Calculations on interstitial Ag in Mg4HfTe6 in P-31m with r²SCAN+rVV10 yield a change in total magnetic moment of the cell on adding one Ag atom of 0.00 μ_B.